Relaxed structures from a DFT study of the etch step (*Ge)(*GeH)Ge(OH)2 + HF(g) → (*GeH)GeF(OH)2 + *GeH (HF breaking the Ge-Ge back bond; once the site has reacted with 1 H2O) on Ge(110), with one H on each top Ge atom

They can include metastable forms, forms that only their symmetry keeps from distorting, and reference structures, such as a clean host or a free molecule. Many lattices were held, and may come from another functional. Learned potentials proposed many of the starting structures, and made any amorphous part.

A slab (1 F, 60 Ge, 27 H and 2 O atoms), relaxed in r2SCAN+rVV10 with the first 24 atoms held:
90
Lattice="11.9997 0 0 0 11.3135 0 0 0 27.5" pbc="T T F"
H 2 0.518 6
H 6 0.518 6
H 10 0.518 6
H 0 3.724 6
H 4 3.724 6
H 8 3.724 6
H 2 6.175 6
H 6 6.175 6
H 10 6.175 6
H 0 9.381 6
H 4 9.381 6
H 8 9.381 6
Ge 2 1.414 7.253
Ge 6 1.414 7.253
Ge 10 1.414 7.253
Ge 0 2.828 7.253
Ge 4 2.828 7.253
Ge 8 2.828 7.253
Ge 2 7.071 7.253
Ge 6 7.071 7.253
Ge 10 7.071 7.253
Ge 0 8.485 7.253
Ge 4 8.485 7.253
Ge 8 8.485 7.253
Ge 2.012 0.006 9.238
Ge 4.003 4.232 9.248
Ge 7.99 4.238 9.234
Ge 11.996 4.237 9.232
Ge 1.998 5.645 9.228
Ge 5.994 5.658 9.239
Ge 9.996 5.655 9.231
Ge 0.017 9.915 9.225
Ge 4.003 9.9 9.247
Ge 7.989 9.908 9.232
Ge 9.999 11.302 9.23
Ge 5.998 0.015 9.27
Ge 9.994 1.391 11.226
Ge 8.006 2.822 11.229
Ge 11.995 2.798 11.207
Ge 1.998 7.054 11.218
Ge 5.981 7.079 11.23
Ge 10.022 7.142 11.17
Ge 0.026 8.519 11.219
Ge 3.979 8.488 11.25
Ge 7.983 8.499 11.226
Ge 2.001 1.388 11.256
Ge 5.996 1.397 11.32
Ge 3.999 2.809 11.25
Ge 8.109 4.366 13.11
Ge 10.082 5.748 13.133
Ge 11.989 4.228 13.169
Ge 2.005 5.592 13.178
Ge 6.028 5.641 13.202
Ge 7.979 9.896 13.244
Ge 11.99 9.9 13.246
Ge 9.977 11.312 13.243
Ge 1.986 0.005 13.287
Ge 4.033 4.205 13.25
Ge 3.954 9.84 13.3
Ge 5.949 11.265 13.342
H 6.764 2.452 14.813
Ge 8.157 3.053 15.116
Ge 9.953 1.454 15.198
Ge 11.931 2.853 15.167
Ge 1.95 6.959 15.165
Ge 5.995 7.012 15.212
Ge 10.035 7.057 15.183
Ge 3.946 8.316 15.231
Ge 0.023 8.446 15.206
Ge 8.007 8.393 15.163
Ge 1.902 1.464 15.25
Ge 3.903 2.853 15.29
Ge 5.521 1.037 15.548
H 11.91 3.78 16.408
H 8.043 3.896 16.397
H 1.896 6.05 16.417
H 10.015 6.101 16.4
H 8.093 9.311 16.441
H 1.788 0.595 16.516
H 9.915 0.612 16.49
H 3.887 3.798 16.515
H 6.058 6.094 16.457
H 0.064 9.323 16.48
O 4.387 11.285 16.461
H 3.843 8.997 16.604
O 6.907 1.033 16.712
H 4.855 10.621 16.987
H 6.985 9.5 17.434
H 6.657 0.533 17.5
F 6.302 9.757 18.036

A slab (1 F, 60 Ge, 27 H and 2 O atoms), relaxed in r2SCAN+rVV10 with the first 24 atoms held:
90
Lattice="11.9997 0 0 0 11.3135 0 0 0 27.5" pbc="T T F"
H 2 0.518 6
H 6 0.518 6
H 10 0.518 6
H 0 3.724 6
H 4 3.724 6
H 8 3.724 6
H 2 6.175 6
H 6 6.175 6
H 10 6.175 6
H 0 9.381 6
H 4 9.381 6
H 8 9.381 6
Ge 2 1.414 7.253
Ge 6 1.414 7.253
Ge 10 1.414 7.253
Ge 0 2.828 7.253
Ge 4 2.828 7.253
Ge 8 2.828 7.253
Ge 2 7.071 7.253
Ge 6 7.071 7.253
Ge 10 7.071 7.253
Ge 0 8.485 7.253
Ge 4 8.485 7.253
Ge 8 8.485 7.253
Ge 2.01 0 9.237
Ge 9.991 0.001 9.238
Ge 0 4.247 9.231
Ge 4.003 4.238 9.245
Ge 7.996 4.242 9.238
Ge 2.003 5.654 9.236
Ge 5.999 5.652 9.236
Ge 9.997 5.655 9.235
Ge 0 9.91 9.23
Ge 4.009 9.899 9.235
Ge 7.992 9.898 9.236
Ge 6 0.01 9.257
Ge 2.009 1.416 11.234
Ge 9.995 1.418 11.234
Ge 0.003 2.817 11.212
Ge 4.03 2.804 11.235
Ge 7.974 2.806 11.224
Ge 2.004 7.08 11.219
Ge 6 7.076 11.218
Ge 9.996 7.083 11.216
Ge 0.001 8.49 11.217
Ge 4.005 8.497 11.236
Ge 7.994 8.501 11.242
Ge 6.002 1.353 11.313
Ge 0.011 4.22 13.206
Ge 4.029 4.288 13.188
Ge 7.987 4.295 13.169
Ge 1.991 5.665 13.215
Ge 10.031 5.662 13.206
Ge 0 9.905 13.209
Ge 4.105 9.933 13.21
Ge 7.894 9.937 13.218
Ge 2.044 11.26 13.189
Ge 9.957 11.26 13.187
Ge 6.005 5.732 13.267
Ge 5.993 0.193 13.481
Ge 1.98 1.338 15.187
Ge 10.025 1.339 15.182
Ge 0.003 2.773 15.178
Ge 8.342 3.078 15.249
Ge 1.999 7.1 15.181
Ge 10.005 7.085 15.174
Ge 3.979 8.5 15.182
Ge 8.029 8.492 15.185
Ge 11.998 8.473 15.173
Ge 3.635 3.115 15.304
Ge 6.002 7.151 15.258
H 6.028 11.233 15.547
H 6.905 2.432 15.772
H 3.014 4.172 16.264
H 8.595 4.041 16.433
H 10.034 6.194 16.442
H 11.993 9.372 16.436
F 6.042 10.799 16.429
H 2.015 0.509 16.492
H 9.974 0.53 16.499
H 0.003 3.645 16.459
H 1.966 6.225 16.458
H 5.997 6.216 16.484
H 8.144 9.343 16.467
H 3.879 9.366 16.458
Ge 5.524 2.755 16.823
H 5.766 0.642 17.673
O 5.932 4.203 17.744
O 5.727 1.535 18.063
H 6.339 3.938 18.58

A slab (1 F, 60 Ge, 27 H and 2 O atoms), relaxed in r2SCAN+rVV10 with the first 24 atoms held:
90
Lattice="11.9997 0 0 0 11.3135 0 0 0 27.5" pbc="T T F"
H 2 0.518 6
H 6 0.518 6
H 10 0.518 6
H 0 3.724 6
H 4 3.724 6
H 8 3.724 6
H 2 6.175 6
H 6 6.175 6
H 10 6.175 6
H 0 9.381 6
H 4 9.381 6
H 8 9.381 6
Ge 2 1.414 7.253
Ge 6 1.414 7.253
Ge 10 1.414 7.253
Ge 0 2.828 7.253
Ge 4 2.828 7.253
Ge 8 2.828 7.253
Ge 2 7.071 7.253
Ge 6 7.071 7.253
Ge 10 7.071 7.253
Ge 0 8.485 7.253
Ge 4 8.485 7.253
Ge 8 8.485 7.253
Ge 2.002 0.004 9.237
Ge 9.999 -0.001 9.238
Ge 7.998 4.247 9.234
Ge 11.998 4.242 9.234
Ge 1.996 5.654 9.24
Ge 5.996 5.655 9.237
Ge 10.001 5.655 9.234
Ge 0.004 9.903 9.235
Ge 3.997 9.899 9.236
Ge 7.998 9.9 9.235
Ge 5.999 11.312 9.23
Ge 3.998 4.24 9.252
Ge 1.996 1.416 11.235
Ge 6.007 1.404 11.223
Ge 9.996 1.416 11.232
Ge 7.999 2.834 11.228
Ge 11.997 2.834 11.234
Ge 1.994 7.052 11.245
Ge 5.99 7.068 11.229
Ge 10.006 7.082 11.216
Ge 0.002 8.492 11.231
Ge 3.985 8.476 11.227
Ge 7.995 8.48 11.228
Ge 4.008 2.815 11.256
Ge 9.966 -0.001 13.224
Ge 0.001 4.237 13.24
Ge 8.031 4.278 13.199
Ge 6.028 5.678 13.243
Ge 10.024 5.688 13.214
Ge 3.985 9.876 13.225
Ge 7.985 9.878 13.231
Ge 11.98 9.911 13.224
Ge 1.995 11.304 13.218
Ge 5.982 11.265 13.174
Ge 4.051 4.236 13.262
Ge 2.016 5.642 13.259
H 5.945 0.839 14.425
Ge 1.914 1.403 15.195
Ge 9.929 1.41 15.206
Ge 11.924 2.781 15.2
Ge 1.988 7.102 15.221
Ge 5.997 7.089 15.23
Ge 9.999 7.097 15.209
Ge 3.996 8.476 15.221
Ge 7.995 8.477 15.227
Ge 11.991 8.49 15.198
Ge 8.137 3.028 15.269
Ge 3.663 3.077 15.404
H 6.772 2.367 15.483
H 2.988 4.177 16.268
H 8.418 4.023 16.406
H 1.933 0.502 16.457
H 9.931 0.53 16.478
H 11.956 3.667 16.47
H 1.952 6.241 16.506
H 5.991 6.16 16.469
H 10.021 6.188 16.462
H 4.002 9.4 16.461
H 7.995 9.401 16.468
H 11.994 9.396 16.455
F 5.6 0.525 16.86
Ge 4.988 2.138 17.206
O 6.269 3.08 17.983
H 3.4 1.035 18.478
O 3.891 1.857 18.581
H 6.165 2.987 18.939

A slab (1 F, 60 Ge, 27 H and 2 O atoms), relaxed in r2SCAN+rVV10 with the first 24 atoms held:
90
Lattice="11.9997 0 0 0 11.3135 0 0 0 27.5" pbc="T T F"
H 2 0.518 6
H 6 0.518 6
H 10 0.518 6
H 0 3.724 6
H 4 3.724 6
H 8 3.724 6
H 2 6.175 6
H 6 6.175 6
H 10 6.175 6
H 0 9.381 6
H 4 9.381 6
H 8 9.381 6
Ge 2 1.414 7.253
Ge 6 1.414 7.253
Ge 10 1.414 7.253
Ge 0 2.828 7.253
Ge 4 2.828 7.253
Ge 8 2.828 7.253
Ge 2 7.071 7.253
Ge 6 7.071 7.253
Ge 10 7.071 7.253
Ge 0 8.485 7.253
Ge 4 8.485 7.253
Ge 8 8.485 7.253
Ge 2.01 0.003 9.229
Ge 4.005 4.23 9.248
Ge 7.988 4.235 9.235
Ge 11.994 4.239 9.23
Ge 2 5.645 9.23
Ge 5.995 5.659 9.238
Ge 9.993 5.656 9.234
Ge 0.014 9.912 9.224
Ge 4.007 9.905 9.243
Ge 7.989 9.908 9.234
Ge 9.999 11.3 9.226
Ge 6.001 0.017 9.278
Ge 1.999 1.392 11.237
Ge 9.993 1.387 11.22
Ge 4.002 2.802 11.247
Ge 8.006 2.817 11.23
Ge 11.99 2.803 11.208
Ge 1.999 7.059 11.218
Ge 5.986 7.081 11.226
Ge 10.014 7.139 11.177
Ge 0.021 8.514 11.217
Ge 3.983 8.488 11.239
Ge 7.983 8.507 11.234
Ge 5.998 1.39 11.345
Ge 8.101 4.362 13.112
Ge 4.037 4.219 13.23
Ge 11.988 4.255 13.157
Ge 2.008 5.607 13.182
Ge 6.03 5.649 13.198
Ge 10.066 5.762 13.153
Ge 11.984 9.888 13.247
Ge 1.983 11.301 13.247
Ge 9.978 11.307 13.233
Ge 3.954 9.82 13.299
Ge 7.995 9.862 13.281
Ge 5.963 11.226 13.365
H 6.803 2.361 14.839
Ge 8.165 3.043 15.115
Ge 1.894 1.505 15.162
Ge 9.978 1.456 15.181
Ge 11.922 2.883 15.151
Ge 1.946 6.966 15.175
Ge 6.006 7.014 15.203
Ge 10.007 7.07 15.207
Ge 3.951 8.305 15.239
Ge 0.01 8.44 15.215
Ge 7.989 8.421 15.248
Ge 3.916 2.863 15.264
Ge 5.488 1.004 15.571
H 1.813 0.618 16.442
H 11.946 3.78 16.412
H 8.017 3.865 16.407
H 1.89 6.042 16.416
H 6.027 6.071 16.431
H 10.038 6.084 16.4
H 9.98 0.621 16.473
H 3.864 3.778 16.512
H 0.065 9.335 16.477
H 7.982 9.316 16.503
H 3.562 11.286 16.514
H 3.892 9.051 16.578
O 4.517 11.222 16.639
O 6.765 1.054 16.89
H 8.013 0.198 17.519
H 6.244 0.796 17.667
F 8.588 11.021 18.098

A slab (1 F, 60 Ge, 27 H and 2 O atoms), relaxed in r2SCAN+rVV10 with the first 24 atoms held:
90
Lattice="11.9997 0 0 0 11.3135 0 0 0 27.5" pbc="T T F"
H 2 0.518 6
H 6 0.518 6
H 10 0.518 6
H 0 3.724 6
H 4 3.724 6
H 8 3.724 6
H 2 6.175 6
H 6 6.175 6
H 10 6.175 6
H 0 9.381 6
H 4 9.381 6
H 8 9.381 6
Ge 2 1.414 7.253
Ge 6 1.414 7.253
Ge 10 1.414 7.253
Ge 0 2.828 7.253
Ge 4 2.828 7.253
Ge 8 2.828 7.253
Ge 2 7.071 7.253
Ge 6 7.071 7.253
Ge 10 7.071 7.253
Ge 0 8.485 7.253
Ge 4 8.485 7.253
Ge 8 8.485 7.253
Ge 2.01 0.005 9.231
Ge 4.003 4.233 9.248
Ge 7.988 4.236 9.233
Ge 11.992 4.238 9.231
Ge 1.996 5.643 9.227
Ge 5.994 5.659 9.239
Ge 9.993 5.657 9.234
Ge 0.014 9.915 9.225
Ge 4.004 9.904 9.243
Ge 7.991 9.905 9.236
Ge 9.997 11.303 9.231
Ge 6.002 0.014 9.269
Ge 1.998 1.396 11.239
Ge 9.988 1.391 11.23
Ge 4.003 2.805 11.246
Ge 8.003 2.826 11.232
Ge 11.986 2.802 11.211
Ge 1.995 7.052 11.215
Ge 5.986 7.082 11.227
Ge 10.019 7.142 11.175
Ge 0.022 8.518 11.219
Ge 3.977 8.481 11.235
Ge 7.985 8.507 11.237
Ge 5.996 1.391 11.323
Ge 8.113 4.382 13.109
Ge 4.049 4.215 13.238
Ge 11.988 4.24 13.171
Ge 2.009 5.592 13.178
Ge 6.035 5.661 13.208
Ge 10.08 5.768 13.154
Ge 11.978 9.894 13.249
Ge 1.982 11.302 13.247
Ge 9.966 11.31 13.248
Ge 3.945 9.816 13.287
Ge 7.978 9.874 13.275
Ge 5.939 11.232 13.328
H 6.803 2.378 14.693
Ge 8.151 3.041 15.097
Ge 1.919 1.495 15.172
Ge 9.959 1.452 15.209
Ge 11.929 2.861 15.171
Ge 1.943 6.955 15.164
Ge 6.006 7.028 15.22
Ge 10.005 7.079 15.206
Ge 3.939 8.304 15.228
Ge 0.015 8.439 15.21
Ge 7.99 8.439 15.248
Ge 3.941 2.86 15.279
Ge 5.579 1.039 15.522
H 1.87 0.597 16.449
H 7.909 3.831 16.392
H 11.964 3.768 16.424
H 1.889 6.04 16.412
H 6.024 6.082 16.445
H 10.029 6.096 16.403
H 9.931 0.623 16.507
H 3.883 3.777 16.524
H 0.082 9.329 16.476
H 7.994 9.342 16.501
H 3.644 0.029 16.593
O 6.997 0.996 16.619
H 3.824 9.035 16.573
O 4.6 11.205 16.588
H 6.848 0.38 17.359
H 5.349 10.548 17.733
F 6.05 10.279 18.347

A slab (1 F, 60 Ge, 27 H and 2 O atoms), relaxed in r2SCAN+rVV10 with the first 24 atoms held:
90
Lattice="11.9997 0 0 0 11.3135 0 0 0 27.5" pbc="T T F"
H 2 0.518 6
H 6 0.518 6
H 10 0.518 6
H 0 3.724 6
H 4 3.724 6
H 8 3.724 6
H 2 6.175 6
H 6 6.175 6
H 10 6.175 6
H 0 9.381 6
H 4 9.381 6
H 8 9.381 6
Ge 2 1.414 7.253
Ge 6 1.414 7.253
Ge 10 1.414 7.253
Ge 0 2.828 7.253
Ge 4 2.828 7.253
Ge 8 2.828 7.253
Ge 2 7.071 7.253
Ge 6 7.071 7.253
Ge 10 7.071 7.253
Ge 0 8.485 7.253
Ge 4 8.485 7.253
Ge 8 8.485 7.253
Ge 2.003 0.004 9.236
Ge 7.997 4.246 9.235
Ge 11.997 4.244 9.235
Ge 1.996 5.656 9.241
Ge 5.996 5.654 9.237
Ge 9.999 5.658 9.236
Ge 0.006 9.903 9.235
Ge 3.997 9.897 9.238
Ge 7.999 9.9 9.235
Ge 5.999 11.309 9.226
Ge 10.001 11.312 9.238
Ge 3.996 4.241 9.252
Ge 1.997 1.413 11.234
Ge 6.007 1.402 11.213
Ge 9.996 1.415 11.232
Ge 7.999 2.832 11.228
Ge 11.998 2.833 11.234
Ge 1.998 7.052 11.248
Ge 5.993 7.064 11.233
Ge 10.01 7.085 11.218
Ge 0.006 8.493 11.23
Ge 3.991 8.477 11.232
Ge 7.995 8.482 11.23
Ge 4.009 2.814 11.253
Ge 9.967 -0.001 13.226
Ge 0 4.23 13.244
Ge 8.033 4.274 13.203
Ge 6.026 5.67 13.247
Ge 10.026 5.685 13.211
Ge 3.991 9.884 13.227
Ge 7.987 9.881 13.233
Ge 11.982 9.911 13.223
Ge 1.995 11.304 13.219
Ge 5.988 11.275 13.168
Ge 4.051 4.223 13.267
Ge 2.017 5.632 13.258
H 5.956 0.875 14.398
Ge 1.913 1.384 15.206
Ge 9.928 1.402 15.215
Ge 11.928 2.772 15.204
Ge 1.991 7.095 15.219
Ge 6.004 7.087 15.233
Ge 10.006 7.094 15.205
Ge 3.999 8.471 15.216
Ge 8.001 8.475 15.226
Ge 11.996 8.487 15.196
Ge 8.153 3.037 15.283
Ge 3.684 3.032 15.396
H 6.764 2.416 15.509
H 3.066 4.131 16.303
H 8.438 4.034 16.418
H 1.928 0.478 16.459
H 9.925 0.512 16.48
H 11.963 3.666 16.468
H 1.959 6.232 16.503
H 5.994 6.162 16.475
H 10.031 6.183 16.457
H 0.003 9.39 16.455
H 3.987 9.384 16.469
H 8.01 9.393 16.472
O 5.891 0.48 16.875
Ge 5.122 2.071 17.104
H 5.475 11.166 17.481
O 6.209 3.163 17.991
F 3.932 1.674 18.35
H 5.946 3.174 18.919

A slab (1 F, 60 Ge, 27 H and 2 O atoms), relaxed in r2SCAN+rVV10 with the first 24 atoms held:
90
Lattice="11.9997 0 0 0 11.3135 0 0 0 27.5" pbc="T T F"
H 2 0.518 6
H 6 0.518 6
H 10 0.518 6
H 0 3.724 6
H 4 3.724 6
H 8 3.724 6
H 2 6.175 6
H 6 6.175 6
H 10 6.175 6
H 0 9.381 6
H 4 9.381 6
H 8 9.381 6
Ge 2 1.414 7.253
Ge 6 1.414 7.253
Ge 10 1.414 7.253
Ge 0 2.828 7.253
Ge 4 2.828 7.253
Ge 8 2.828 7.253
Ge 2 7.071 7.253
Ge 6 7.071 7.253
Ge 10 7.071 7.253
Ge 0 8.485 7.253
Ge 4 8.485 7.253
Ge 8 8.485 7.253
Ge 2.004 0.004 9.236
Ge 10.001 -0.001 9.238
Ge 7.997 4.246 9.234
Ge 11.997 4.243 9.235
Ge 1.997 5.655 9.241
Ge 5.995 5.654 9.237
Ge 9.999 5.657 9.235
Ge 0.006 9.903 9.235
Ge 3.998 9.897 9.237
Ge 8 9.899 9.235
Ge 6 11.31 9.228
Ge 3.997 4.24 9.253
Ge 1.998 1.415 11.233
Ge 6.009 1.402 11.218
Ge 9.996 1.416 11.232
Ge 7.999 2.834 11.229
Ge 11.998 2.833 11.234
Ge 1.997 7.051 11.248
Ge 5.993 7.064 11.231
Ge 10.009 7.082 11.217
Ge 0.004 8.492 11.23
Ge 3.99 8.474 11.229
Ge 7.997 8.479 11.228
Ge 4.011 2.814 11.257
Ge 9.966 0 13.224
Ge 0.001 4.232 13.242
Ge 8.035 4.272 13.207
Ge 6.033 5.675 13.249
Ge 10.025 5.685 13.212
Ge 3.992 9.876 13.226
Ge 7.988 9.877 13.23
Ge 11.98 9.911 13.224
Ge 1.997 11.296 13.21
Ge 5.988 11.268 13.171
Ge 4.056 4.229 13.269
Ge 2.019 5.634 13.262
H 5.957 0.859 14.409
Ge 1.908 1.391 15.186
Ge 9.922 1.406 15.211
Ge 11.921 2.772 15.199
Ge 1.992 7.099 15.22
Ge 6.001 7.092 15.234
Ge 10.003 7.095 15.206
Ge 3.998 8.476 15.223
Ge 8 8.478 15.227
Ge 11.995 8.487 15.198
Ge 8.135 3.029 15.284
Ge 3.672 3.048 15.406
H 6.761 2.386 15.502
H 3.007 4.144 16.283
H 1.919 0.477 16.442
H 8.421 4.025 16.42
H 9.927 0.513 16.474
H 11.966 3.661 16.467
H 1.954 6.237 16.504
H 5.995 6.164 16.474
H 10.03 6.184 16.457
H 0.002 9.393 16.455
H 3.996 9.397 16.466
H 8.01 9.4 16.468
F 5.641 0.475 16.806
Ge 4.98 2.057 17.198
O 6.236 2.978 18.034
H 3.266 0.977 18.332
O 3.858 1.71 18.535
H 6.08 2.903 18.985

A slab (1 F, 60 Ge, 27 H and 2 O atoms), relaxed in r2SCAN+rVV10 with the first 24 atoms held:
90
Lattice="11.9997 0 0 0 11.3135 0 0 0 27.5" pbc="T T F"
H 2 0.518 6
H 6 0.518 6
H 10 0.518 6
H 0 3.724 6
H 4 3.724 6
H 8 3.724 6
H 2 6.175 6
H 6 6.175 6
H 10 6.175 6
H 0 9.381 6
H 4 9.381 6
H 8 9.381 6
Ge 2 1.414 7.253
Ge 6 1.414 7.253
Ge 10 1.414 7.253
Ge 0 2.828 7.253
Ge 4 2.828 7.253
Ge 8 2.828 7.253
Ge 2 7.071 7.253
Ge 6 7.071 7.253
Ge 10 7.071 7.253
Ge 0 8.485 7.253
Ge 4 8.485 7.253
Ge 8 8.485 7.253
Ge 2.005 0.006 9.237
Ge 7.995 4.244 9.234
Ge 11.996 4.242 9.236
Ge 1.995 5.654 9.24
Ge 5.994 5.652 9.236
Ge 9.998 5.656 9.235
Ge 0.009 9.904 9.234
Ge 3.998 9.898 9.237
Ge 8.001 9.9 9.235
Ge 6.001 11.311 9.231
Ge 10.002 11.312 9.238
Ge 3.996 4.238 9.254
Ge 1.998 1.416 11.234
Ge 6.006 1.404 11.226
Ge 9.997 1.416 11.23
Ge 8 2.832 11.23
Ge 11.998 2.834 11.236
Ge 1.996 7.048 11.248
Ge 5.991 7.061 11.231
Ge 10.012 7.083 11.216
Ge 0.006 8.491 11.227
Ge 3.989 8.471 11.226
Ge 7.996 8.475 11.225
Ge 4.009 2.817 11.263
Ge 0.006 4.229 13.249
Ge 8.037 4.289 13.194
Ge 10.035 5.69 13.214
Ge 3.978 9.867 13.224
Ge 7.988 9.873 13.226
Ge 11.982 9.909 13.219
Ge 1.994 11.302 13.212
Ge 5.977 11.252 13.169
Ge 9.967 11.309 13.217
Ge 4.055 4.223 13.282
Ge 2.022 5.635 13.263
Ge 6.025 5.677 13.251
H 5.935 0.829 14.424
Ge 1.922 1.372 15.205
Ge 9.935 1.41 15.199
Ge 11.942 2.763 15.208
Ge 1.989 7.097 15.223
Ge 5.994 7.09 15.239
Ge 10.009 7.097 15.21
Ge 3.993 8.477 15.229
Ge 7.999 8.47 15.222
Ge 11.998 8.492 15.196
Ge 8.153 3.042 15.262
Ge 3.665 3.047 15.415
H 6.78 2.383 15.461
H 2.984 4.147 16.27
H 8.412 4.014 16.425
H 1.933 0.46 16.45
H 9.905 0.519 16.465
H 11.967 3.651 16.475
H 1.947 6.236 16.507
H 5.993 6.161 16.477
H 10.031 6.184 16.46
H 0.004 9.4 16.451
H 3.995 9.406 16.464
H 8.01 9.4 16.461
H 6.666 0.559 16.739
O 5.798 0.523 17.158
Ge 5.011 2.116 17.211
F 6.192 3.203 17.915
O 3.761 1.875 18.439
H 4.052 1.231 19.096

A slab (1 F, 60 Ge, 27 H and 2 O atoms), relaxed in r2SCAN+rVV10 with the first 24 atoms held:
90
Lattice="11.9997 0 0 0 11.3135 0 0 0 27.5" pbc="T T F"
H 2 0.518 6
H 6 0.518 6
H 10 0.518 6
H 0 3.724 6
H 4 3.724 6
H 8 3.724 6
H 2 6.175 6
H 6 6.175 6
H 10 6.175 6
H 0 9.381 6
H 4 9.381 6
H 8 9.381 6
Ge 2 1.414 7.253
Ge 6 1.414 7.253
Ge 10 1.414 7.253
Ge 0 2.828 7.253
Ge 4 2.828 7.253
Ge 8 2.828 7.253
Ge 2 7.071 7.253
Ge 6 7.071 7.253
Ge 10 7.071 7.253
Ge 0 8.485 7.253
Ge 4 8.485 7.253
Ge 8 8.485 7.253
Ge 2.007 0.005 9.238
Ge 10.003 -0.001 9.238
Ge 7.997 4.244 9.235
Ge 11.996 4.243 9.236
Ge 1.996 5.654 9.24
Ge 5.996 5.654 9.237
Ge 9.997 5.656 9.235
Ge 0.009 9.904 9.234
Ge 4 9.896 9.24
Ge 8.002 9.899 9.236
Ge 6.002 11.31 9.229
Ge 3.997 4.239 9.254
Ge 2 1.417 11.236
Ge 6.01 1.403 11.219
Ge 10 1.415 11.233
Ge 0 2.835 11.238
Ge 8.003 2.832 11.23
Ge 1.998 7.052 11.247
Ge 5.992 7.065 11.232
Ge 10.009 7.083 11.218
Ge 0.005 8.492 11.228
Ge 3.99 8.477 11.235
Ge 7.996 8.48 11.229
Ge 4.013 2.817 11.262
Ge 9.968 -0.001 13.225
Ge 0.002 4.235 13.247
Ge 8.035 4.273 13.205
Ge 6.034 5.678 13.249
Ge 10.025 5.686 13.214
Ge 3.993 9.881 13.231
Ge 7.99 9.879 13.231
Ge 11.981 9.909 13.224
Ge 1.997 11.298 13.213
Ge 5.989 11.27 13.173
Ge 4.058 4.233 13.273
Ge 2.02 5.637 13.261
H 5.959 0.857 14.415
Ge 1.909 1.395 15.189
Ge 9.921 1.409 15.208
Ge 11.921 2.774 15.204
Ge 1.994 7.102 15.219
Ge 6.003 7.096 15.233
Ge 10.005 7.094 15.208
Ge 4 8.48 15.225
Ge 8.003 8.479 15.228
Ge 11.996 8.487 15.199
Ge 8.133 3.03 15.281
Ge 3.668 3.056 15.412
H 6.762 2.384 15.504
H 2.988 4.154 16.273
H 1.923 0.482 16.445
H 8.422 4.027 16.415
H 9.923 0.517 16.471
H 11.966 3.66 16.474
H 1.957 6.239 16.503
H 5.995 6.168 16.473
H 10.03 6.183 16.458
H 0.001 9.394 16.456
H 3.999 9.398 16.47
H 8.011 9.402 16.469
F 5.629 0.496 16.835
Ge 4.973 2.083 17.214
O 6.239 3.013 18.026
H 3.267 1.022 18.382
O 3.86 1.76 18.564
H 6.092 2.956 18.979
